manganese iron germanide (Mn2FeGe3) (Cmmm, no. 65), neutral Ge vacancy (V_Ge) (site 1 of 2), 36-atom cell by DFT (LDA) => density of states within about 0.4 eV of the Fermi level 0.561 states/eV per atom, spin polarisation near the Fermi level -28.01 %, largest spin moment on one atom 2.688 μB
barium zinc nitride (Ba4Zn4N) (I4/mmm, no. 139), Ba-site Sr (Sr_Ba), 1 in 16 by DFT-PBEsol => density of states within about 0.4 eV of the Fermi level 0.696 states/eV per atom
Sc-Ag-Zn-In compound Sc4AgZn2In (R-3m, no. 166), Zn-site Hg (Hg_Zn), 1 in 8 by DFT (LDA) => density of states within about 0.4 eV of the Fermi level 0.922 states/eV per atom
TiAlN2 (I-42d), neutral Al vacancy, 32-atom cell by DFT-r2SCAN => density of states within about 0.4 eV of the Fermi level 0.424 states/eV per atom
Sc-Rh-Ga compound Sc3Rh4Ga (R-3m, no. 166), Rh-site Cu (Cu_Rh) (8-fold site), 1 in 16 by DFT-r2SCAN => density of states within about 0.4 eV of the Fermi level 0.387 states/eV per atom
Co7Ge2PdSi2 (Pm, no. 6), neutral Ge vacancy (V_Ge) (site 2 of 2), 24-atom cell by DFT (LDA) => density of states within about 0.4 eV of the Fermi level 1.174 states/eV per atom, spin polarisation near the Fermi level -33.94 %, net spin moment of the cell 8.994 μB, largest spin moment on one atom 1.025 μB
Zr2Si (I4/mcm), Ir substituting for Zr, 1 in 16 by TM => density of states within about 0.4 eV of the Fermi level 0.605 states/eV per atom
niobium molybdenum silicide (NbMoSi) (Pnma, no. 62) by DFT-HSE06 => density of states within about 0.4 eV of the Fermi level 0.541 states/eV per atom
Au4Al (I4/m), neutral H interstitial, 25-atom cell by DFT-HSE06 => density of states within about 0.4 eV of the Fermi level 0.222 states/eV per atom
Ni-Ag-Cu compound NiAgCu2 (P4/mmm, no. 123) by MS0 => density of states within about 0.4 eV of the Fermi level 0.675 states/eV per atom
Ba-Ag-Sn compound BaAg2Sn3 (P6/mmm, no. 191) by DFT-PBEsol => density of states within about 0.4 eV of the Fermi level 0.393 states/eV per atom
zirconium vanadium carbide (Zr3V3C) (Fd-3m, no. 227), C-site B (B_C), 1 in 4 by DFT-HSE06 => density of states within about 0.4 eV of the Fermi level 0.976 states/eV per atom
silver gallium germanide (Ag14GaGe) (Amm2, no. 38), neutral N at an interstitial site (N_i), 32-atom cell by WC => density of states within about 0.4 eV of the Fermi level 0.274 states/eV per atom
tantalum vanadium carbide (Ta2V2C3) (P-1, no. 2), Ta-site Nb (Nb_Ta), 1 in 10 by DFT-PBEsol => density of states within about 0.4 eV of the Fermi level 0.485 states/eV per atom
Ba-Pd-Au-Sn compound Ba2Pd4AuSn3 (C222, no. 21) by vdW-DF2 => density of states within about 0.4 eV of the Fermi level 0.542 states/eV per atom
titanium oxide (Ti3O4) (I4/mmm, no. 139) by N12 => density of states within about 0.4 eV of the Fermi level 0.411 states/eV per atom